Computed values

[r²SCAN] Ta6Cr2MoCo3 (space group Immm): lowest optical phonon at the zone centre (negative if imaginary) = 98.97 cm⁻¹